Simulation summary

At the rev-vdW-DF2 level, CHOH(ads) on Rh(100) shows a sum of net atomic Bader charges over the adsorbate of -0.07 e, an adsorption-induced work function shift Δφ for a surface area of 1.16 nm² per adsorbate of 0.00 eV and a largest harmonic frequency of the adsorbed species of 3252 cm⁻¹.
According to rev-vdW-DF2, atomic H adsorbed on Co/Si-terminated CoSi(100) precovered with 3.2 Me-amd per nm² (1.56 nm² cell, Me-amd: N,N'-dimethylacetamidinate) (remark: the layer rearranges into a lower form than its reference) has a sum of net atomic Bader charges over the adsorbate of -0.26 e, an adsorption-induced work function change of 0.06 eV and a largest harmonic frequency of the adsorbed species of 1809 cm⁻¹.
At the r2SCAN+rVV10 level, HBr on amorphous Si3N4 with fluorine at 4.3 per nm² and NH at 4.3 per nm² (molecularly adsorbed at 0.86 per nm²) (remark: one small patch, and a learned potential made the glass; the surface is metastable, as it has a lower form; at best metastable, as a reacted form is lower in r2SCAN+rVV10) shows an adsorbate charge state from Bader charge analysis (net charge, electron gain negative) of -0.07 e and a VL shift upon adsorption of 0.43 eV.
At the rev-vdW-DF2 level, CH3OH adsorbed on Mo(110) precovered with 2.3 (EtCp) per nm² (1.75 nm² cell) shows a sum of net atomic Bader charges over the adsorbate of -0.07 e, an adsorption-induced work function change of 0.03 eV and a largest harmonic frequency of the adsorbed species of 3308 cm⁻¹.
At the rev-vdW-DF2 level, RuO(CH2CHCHCH2) adsorbed on O-precovered Ru(10-15) with 8.9 O atoms per nm² (1.35 nm² surface supercell) (remark: the layer rearranges into a higher form than its reference, and a lower one may exist; the search may have missed a lower arrangement of the layer) shows a sum of net atomic Bader charges over the adsorbate of -0.40 e, an adsorption-induced work function change of -0.74 eV and a largest harmonic frequency of the adsorbed species of 3126 cm⁻¹.
According to r2SCAN+rVV10, SiMe3(NHSiMe3) adsorbed on hydroxylated hexagonal La2O3(0001), with 10.0 OH per nm² (molecularly adsorbed at 0.83 per nm²) (remark: one of several forms of this termination; the surface is metastable, as it has a lower form; a bond of the surface opens) has an adsorbate charge state from Bader charge analysis (net charge, electron gain negative) of -0.04 e and a VL shift upon adsorption of 0.37 eV.
According to rev-vdW-DF2, CH3CH2I adsorbed on I-precovered Ir(111) with 4.8 I atoms per nm² (1.03 nm² surface supercell) has a sum of net atomic Bader charges over the adsorbate of 0.22 e, an adsorption-induced work function change of -0.27 eV and a largest harmonic frequency of the adsorbed species of 3055 cm⁻¹.
According to r2SCAN+rVV10, ZrCp(NMe2)3 adsorbed on a free monolayer of MoS2, with one top S in 16 missing (molecularly adsorbed at 0.72 per nm²) (remark: the gap nearly closes, so it's sensitive to the cell and method) has an adsorbate charge state from Bader charge analysis (net charge, electron gain negative) of 0.06 e and a VL shift upon adsorption of -0.33 eV.
According to rev-vdW-DF2, SiI2CH3 adsorbed on Sc/Si-terminated ScSi(010) (axes c < a < b) (remark: some starts fell apart, so it may be short-lived) has a sum of net atomic Bader charges over the adsorbate of -0.99 e, an adsorption-induced work function shift Δφ for a surface area of 1.16 nm² per adsorbate of 0.54 eV and a largest harmonic frequency of the adsorbed species of 3031 cm⁻¹.
According to rev-vdW-DF2, RuCp2 adsorbed on Al-terminated RuAl(100) precovered with 6.2 CH3 per nm² (1.61 nm² surface supercell) has a sum of net atomic Bader charges over the adsorbate of -0.01 e, an adsorption-induced work function change of -0.75 eV and a largest harmonic frequency of the adsorbed species of 3163 cm⁻¹.
At the rev-vdW-DF2 level, SiH2I adsorbed on the F-precovered Si-terminated C54-TiSi2(111) surface (15.4 F/nm²) (1.36 nm² surface supercell) (remark: the surface itself rearranges; the layer rearranges into a lower form than its reference; an adsorbed state may be short-lived; the layer has a lower arrangement that the search missed; may include a further rebuilding of the surface) shows a sum of net atomic Bader charges over the adsorbate of 0.30 e, an adsorption-induced work function change of -0.30 eV and a largest harmonic frequency of the adsorbed species of 2238 cm⁻¹.
At the r2SCAN+rVV10 level, Hf(NMe2)4 adsorbed on fluorinated anatase TiO2(001), with 4.7 terminal F per nm² (coverage 0.78 per nm², intact) (remark: the real surface's reconstruction is left out; at best metastable, as a reacted form is lower in r2SCAN+rVV10) shows an adsorbate charge state from Bader charge analysis (net charge, electron gain negative) of 0.45 e and a VL shift upon adsorption of -1.81 eV.
At the r2SCAN+rVV10 level, hexafluorobutadiene adsorbed on α-cristobalite SiO2(101) with 4.9 F per nm² (molecularly adsorbed at 0.61 per nm²) shows an adsorbate charge state from Bader charge analysis (net charge, electron gain negative) of -0.01 e and a VL shift upon adsorption of -0.11 eV.
According to r2SCAN+rVV10, aniline adsorbed on clean ZrN(100) (molecularly adsorbed at 0.73 per nm²) has an adsorbate charge state from Bader charge analysis (net charge, electron gain negative) of -0.40 e and a work function change upon adsorption of -0.10 eV.
At the rev-vdW-DF2 level, ScCp2Cl adsorbed on Al/Sc-terminated Al3Sc(111) precovered with 10.3 H per nm² (2.03 nm² surface supercell) shows a sum of net atomic Bader charges over the adsorbate of -0.09 e, an adsorption-induced work function change of -0.22 eV and a largest harmonic frequency of the adsorbed species of 3152 cm⁻¹.
According to r2SCAN+rVV10, EtSH adsorbed on GaAs(100)-(2×2), ending in As dimers with one H each (molecularly adsorbed at 0.78 per nm²) has an adsorbate charge state from Bader charge analysis (net charge, electron gain negative) of -0.01 e and a VL shift upon adsorption of -0.39 eV.
According to r2SCAN+rVV10, hexafluoroacetylacetone (enol) adsorbed on hydroxylated bixbyite In2O3(111), with 3.4 bridging OH per nm² (molecularly adsorbed at 0.56 per nm²) (remark: at best metastable, as a reacted form is lower in r2SCAN+rVV10) has an adsorbate charge state from Bader charge analysis (net charge, electron gain negative) of -0.24 e and a VL shift upon adsorption of 0.44 eV.
At the rev-vdW-DF2 level, HCl adsorbed on the Si-terminated TaSi2(10-12) surface pre-covered by 5.2 Cl nm⁻² (1.53 nm² surface supercell) shows a sum of net atomic Bader charges over the adsorbate of -0.02 e, an adsorption-induced work function change of 0.06 eV and a largest harmonic frequency of the adsorbed species of 2528 cm⁻¹.
At the rev-vdW-DF2 level, adsorbed H atom on δ-phase Ni2Si(100) (setting b < a < c) with Ni termination and a precoverage of 2.9 PF3 per nm² (1.05 nm² surface supercell) shows a sum of net atomic Bader charges over the adsorbate of -0.22 e, an adsorption-induced work function change of 0.03 eV and a largest harmonic frequency of the adsorbed species of 1299 cm⁻¹.
According to rev-vdW-DF2, CH3 adsorbed on the I-precovered Al-terminated θ-CuAl2(001) surface (6.8 I atoms/nm²) (1.46 nm² surface supercell) (remark: the surface itself rearranges) has a sum of net atomic Bader charges over the adsorbate of -0.69 e, an adsorption-induced work function change of -0.04 eV and a largest harmonic frequency of the adsorbed species of 3070 cm⁻¹.
According to rev-vdW-DF2, monatomic chlorine adsorbed on the (110) facet of RhAl terminated by both Al and Rh after uptake of 8.9 oxygen adatoms per square nanometer (1.01 nm² surface supercell) (remark: the surface itself rearranges; may include a further rebuilding of the surface) has a sum of net atomic Bader charges over the adsorbate of -0.79 e, an adsorption-induced work function change of 0.47 eV and a largest harmonic frequency of the adsorbed species of 346 cm⁻¹.
According to rev-vdW-DF2, EtCp adsorbed on Ni/Si-terminated NiSi(111) precovered with 1.9 (EtCp) per nm² (1.54 nm² cell) has a sum of net atomic Bader charges over the adsorbate of -1.76 e, an adsorption-induced work function change of -0.13 eV and a largest harmonic frequency of the adsorbed species of 3076 cm⁻¹.
At the rev-vdW-DF2 level, adsorbed C6H6 on the mixed Ru/Si-terminated (110) surface of CsCl-type RuSi with a precoverage of 14.4 Si atoms per nm² (0.97 nm² surface supercell) shows a sum of net atomic Bader charges over the adsorbate of 0.00 e, an adsorption-induced work function change of -0.24 eV and a largest harmonic frequency of the adsorbed species of 3092 cm⁻¹.
According to rev-vdW-DF2, NbF5 adsorbed on the Si-terminated NbSi2(10-12) surface pre-covered by 13.7 F nm⁻² (1.53 nm² surface supercell) (remark: the surface itself rearranges; an adsorbed state may be short-lived; it may split as it lands; may include a further rebuilding of the surface) has a sum of net atomic Bader charges over the adsorbate of 0.00 e, an adsorption-induced work function change of -0.11 eV and a largest harmonic frequency of the adsorbed species of 719 cm⁻¹.
According to rev-vdW-DF2, SiCl4 adsorbed on the CO-precovered Si-terminated Mo3Si(110) surface (3.0 CO/nm²) (1.35 nm² surface supercell) has a sum of net atomic Bader charges over the adsorbate of -0.03 e, an adsorption-induced work function change of -0.36 eV and a largest harmonic frequency of the adsorbed species of 598 cm⁻¹.
At the rev-vdW-DF2 level, an adsorbed I atom on the Si-terminated NiSi2(111) surface precovered with 8.7 Cl atoms/nm² (1.15 nm² surface supercell) (remark: the surface itself rearranges; the layer rearranges into a higher form than its reference, and a lower one may exist) shows a sum of net atomic Bader charges over the adsorbate of -0.35 e, an adsorption-induced work function change of -0.16 eV and a largest harmonic frequency of the adsorbed species of 137 cm⁻¹.
According to r2SCAN+rVV10, CF4 on Ge(100)-(2×1) where every dimer carries one OH on one atom and one H on the other, the OH always on the same side of the row (molecularly adsorbed at 0.78 per nm²) has an adsorbate charge state from Bader charge analysis (net charge, electron gain negative) of -0.03 e and a VL shift upon adsorption of -0.01 eV.
According to rev-vdW-DF2, MoF6 on Si-terminated tetragonal MoSi2(112) with 4.8 preadsorbed I atoms per nm² (1.24 nm² surface supercell) (remark: the surface itself rearranges; the layer rearranges into a higher form than its reference, and a lower one may exist; a ligand has nearly left the adsorbed molecule) has a sum of net atomic Bader charges over the adsorbate of -1.60 e, an adsorption-induced work function change of 0.12 eV and a largest harmonic frequency of the adsorbed species of 683 cm⁻¹.
At the rev-vdW-DF2 level, ZrHBr3 adsorbed on Al-terminated D023-ZrAl3(110) shows a sum of net atomic Bader charges over the adsorbate of -1.39 e, an adsorption-induced work function shift Δφ for a surface area of 1.47 nm² per adsorbate of 0.15 eV and a largest harmonic frequency of the adsorbed species of 1292 cm⁻¹.
According to rev-vdW-DF2, Co(iPr-amd)2 adsorbed on Si-terminated CoSi2(111) precovered with 6.1 Co per nm² (1.49 nm² cell, iPr-amd: N,N'-diisopropylacetamidinate) (remark: the program warned about an electronic state) has a sum of net atomic Bader charges over the adsorbate of -0.95 e, an adsorption-induced work function change of -1.47 eV and a largest harmonic frequency of the adsorbed species of 3124 cm⁻¹.
According to r2SCAN+rVV10, ZrCp(NMe2)3 adsorbed on the bare Ta(110) surface (molecularly adsorbed at 0.81 per nm²) (remark: partly dissociated, with a bond stretched by over 18%; at best metastable, as a reacted form is lower in r2SCAN+rVV10) has an adsorbate charge state from Bader charge analysis (net charge, electron gain negative) of -2.17 e and a work function change upon adsorption of -1.86 eV.
According to rev-vdW-DF2, CH2C(O)CHC(O)O(ads) on Pt(111) has a sum of net atomic Bader charges over the adsorbate of -0.63 e, an adsorption-induced work function shift Δφ for a surface area of 1.29 nm² per adsorbate of 0.33 eV and a largest harmonic frequency of the adsorbed species of 3081 cm⁻¹.